{"formula": "ZrMoC2", "sg": "P4/mmm", "case": "+1.5% biaxial strain in the (001) plane", "xc": "DFT-PBEsol", "density of states within about 0.2 eV of the Fermi level [states/eV per atom]": 0.432, "mean Fermi velocity [10⁵ m/s]": 6.209, "mean in-plane stress, positive in tension [GPa]": 9.753}